Crystal	Symmetry	Method	Result
Rh1 Ru2 V1	#123	r2SCAN meta-GGA	average atomic basin volume of vanadium from Bader analysis 9.1 Å³; average atomic basin volume of ruthenium from Bader analysis 14.8 Å³; average atomic basin volume of rhodium from Bader analysis 15.0 Å³
Fe₂As₂O₇·2H₂O	#14	HSE06 hybrid DFT	maximum absolute local magnetic moment on Fe (atomic-sphere integration) 3.47 Bohr magnetons
Al2 Ir3 Sc1	#123	r2SCAN meta-GGA	resistivity × MFP, worst axis 22.4 ×10⁻¹⁶ Ω m²
Ag1 K3 Pu2 S6	#12	r2SCAN+rVV10	effective density of states in the valence band at 300 K 3.1e+20 per cm³; splitting between the top valence band and the next same-spin band 0.04 eV; energy distance to the opposite-spin VBM 0.33 eV
Cu1 Mg14 Zr1	#38	r2SCAN meta-GGA	occupation n_4d per Zr atom 3.9; zirconium 4d band centre (filled states only, Fermi level at zero) -1.14 eV; occupation n_3d per Cu atom 9.8; copper 3d band centre (filled states only, Fermi level at zero) -2.83 eV
S4 Se4 Si1 V4	#216	r2SCAN meta-GGA	bulk modulus B_0 55 GPa
C₁₁H₈HgI₃N₃O	#12	r2SCAN+rVV10	atomic volume 14.5 Å^3/atom
W2Ru5SiB2	P4/mbm	r2SCAN meta-GGA	occupation n_2p per B atom 2.4; boron 2p band centre (filled states only, Fermi level at zero) -5.24 eV
ZrMn6Al6	Imm2	r2SCAN meta-GGA	4d-projected local density of states at the Fermi level per eV per zirconium atom 0.61; 3d-projected local density of states at the Fermi level per eV per manganese atom 0.47; 3p-projected local density of states at the Fermi level per eV per aluminum atom 0.19
Y2AgZn4Al3	P-4m2	r2SCAN meta-GGA	bulk modulus B_0 85 GPa
Hf3 O1	#182	r2SCAN meta-GGA	dip position in the reflection spectrum 660 nm; reflectance at the dip minimum 46 %
Cu6 Gd1 Na1 O8	#200	r2SCAN+U	electric field gradient V_zz at O -9.74 ×10²¹ V/m²; EFG asymmetry parameter η at the O site 0.15; O quadrupolar coupling constant C_Q (absolute value) 6.03 MHz; highest O NQR frequency 1.80 MHz